second transition state in the aqueous oxidation of the Si-Si bond of SiF3-SiH2BH3⁻ (a cluster model of boron-doped silicon) by H2O2, 3 further explicit waters, etchant at 1 mol/L, multistep oxidation; at this point: Si-O forms, Si-Si breaks, O-O breaks and H transfer
functional: B3LYP-D4/C-PCM
Si–Si(leaving group) distance: 2.430 Å
magnitude of the imaginary frequency ν‡: 460 cm⁻¹

second intermediate in the aqueous oxidation of the Si-Si bond of SiH2(NH2)-SiH3 (a cluster model of silicon-rich nitride) by H2O2, 3 further explicit waters, etchant at 1 mol/L, multistep oxidation; at this point: adduct
functional: B3LYP-D4/C-PCM
Si–Si(leaving group) distance: 2.355 Å
interatomic distance between Si and O in the new bond: 1.796 Å
∠(new ligand–central atom–leaving group): 98 deg

transition state in the aqueous oxidation of the Si-Si bond of SiF2-Si on an edge of a ten-atom cage cut from silicon and capped with H, as on a (100) face (a cluster model of silicon) by ClO⁻, 3 further explicit waters, etchant at 1 mol/L, one-step oxidation; at this point: 2 Si-O bonds form, Si-Si breaks and O-Cl breaks
functional: B3LYP-D4/C-PCM
Si–Si(leaving group) distance: 2.356 Å
magnitude of the imaginary frequency ν‡: 146 cm⁻¹
interatomic distance r(Si-O) for the developing bond: 2.408 Å
∠(forming bond, bond to LG): 77 deg

transition state of the gas-phase reaction Mo(cyclo[CH2CHCHCHCHCHCH])(CO)2 + Si(OH)3(Si(OH)3) → Mo(cyclo[CH2CHCHCHCHCHCH])(Si(OH)3)2(CO)2, singlet path; second reactant: a molecular model of an oxygen vacancy, which is an Si-Si bond; surface modeled: silica
functional: ωB97X-D3(BJ)
remark: another of the model's groups binds in the highest saddle, which may lie too low
silicon–silicon separation in the breaking bond: 2.39 Å
breaking Si···Si Mayer bond order: 0.69
length of the shorter forming Mo–Si bond: 2.90 Å
Mayer BO of the shorter forming Mo-Si bond: 0.34
longer forming Mo-Si bond length: 2.97 Å
Mayer bond order for the longer incipient Mo-Si bond: 0.21

TS1 for aqueous H₂O₂ oxidation of the Si-Si bond in the silicon cluster SiH(SiH₃)₂-SiH₃, 1 further explicit water, etchant at 1 mol/L, multistep oxidation; at this point: Si-O forms
functional: B3LYP-D4/C-PCM
Si–Si(leaving group) distance: 2.344 Å
magnitude of the imaginary frequency ν‡: 51 cm⁻¹

second transition state in the aqueous cleavage of the Si-Si bond of SiF3-Si(SiH3)2GeH3 (a cluster model of SiGe) by HF2⁻, 3 further explicit waters, etchant at 1 mol/L, associative path; at this point: Si-F forms and H transfer
functional: B3LYP-D4/C-PCM
Si–Si(leaving group) distance: 2.367 Å
magnitude of the imaginary frequency ν‡: 126 cm⁻¹
interatomic distance r(Si-F) for the developing bond: 2.388 Å
∠(forming bond, bond to LG): 80 deg

the third transition state in the aqueous cleavage of the Si-Si bond of SiF3-SiH2PH2 (a cluster model of phosphorus-doped silicon) by F⁻, 3 further explicit waters, etchant at 1 mol/L, associative path; at this point: Si-Si breaks and 2 H transfers
functional: B3LYP-D4/C-PCM
Si–Si(leaving group) distance: 3.486 Å
magnitude of the imaginary frequency ν‡: 71 cm⁻¹

the first intermediate in the aqueous cleavage of the Si-Si bond of SiF3-Si(SiH3)2GeH3 (a cluster model of SiGe) by HF, 3 further explicit waters, etchant at 1 mol/L, associative path; at this point: adduct
functional: B3LYP-D4/C-PCM
Si–Si(leaving group) distance: 2.342 Å